DFT results

r2SCAN+rVV10 run on amorphous Si70N30 at 2.607 g/cm³ (remark: a learned potential made the glass; this method failed its lab check; its conductivities tend to be low) finished: Allen-Feldman thermal conductivity at 300 K = 0.871 W/m·K, 300 K thermal diffusivity = 0.467 mm²/s
r2SCAN+rVV10 run on a-Sb42Se36Ge22 (remark: a learned potential made the glass; this method failed its lab check; its conductivities tend to be low) finished: Allen-Feldman thermal conductivity at 300 K = 0.163 W/m·K, 300 K thermal diffusivity = 0.120 mm²/s
r2SCAN+rVV10 run on a-Si0.88Zr0.12O0.32N1.12 (remark: a learned potential made the glass; this method failed its lab check; its conductivities tend to be low) finished: Allen-Feldman thermal conductivity at 300 K = 1.16 W/m·K, 300 K thermal diffusivity = 0.554 mm²/s
r2SCAN+rVV10 run on amorphous Sb9Ge8Te83 (remark: a learned potential made the glass; this method failed its lab check; its conductivities tend to be low) finished: Allen-Feldman thermal conductivity at 300 K = 0.143 W/m·K, 300 K thermal diffusivity = 0.127 mm²/s
r2SCAN+rVV10 run on amorphous Ge12Te88 (remark: a learned potential made the glass; this method failed its lab check; its conductivities tend to be low) finished: Allen-Feldman thermal conductivity at 300 K = 0.136 W/m·K, 300 K thermal diffusivity = 0.120 mm²/s
r2SCAN+rVV10 run on a-HfO2-Sc2O3 (27.4 mol% Sc2O3, balance HfO2) (remark: a learned potential made the glass; this method failed its lab check; its conductivities tend to be low) finished: Allen-Feldman thermal conductivity at 300 K = 0.923 W/m·K, 300 K thermal diffusivity = 0.354 mm²/s
r2SCAN+rVV10 run on a-In2O3-Al2O3-SnO2-ZnO (29.4 mol% Al2O3, 18.5 mol% SnO2 and 13.4 mol% ZnO, balance In2O3) (remark: a learned potential made the glass; this method failed its lab check; its conductivities tend to be low) finished: Allen-Feldman thermal conductivity at 300 K = 0.789 W/m·K, 300 K thermal diffusivity = 0.319 mm²/s
r2SCAN+rVV10 run on a-SnO2-GeO2-ZnO (30 mol% GeO2 and 20 mol% ZnO, balance SnO2) (remark: a learned potential made the glass; this method failed its lab check; its conductivities tend to be low) finished: Allen-Feldman thermal conductivity at 300 K = 0.753 W/m·K, 300 K thermal diffusivity = 0.306 mm²/s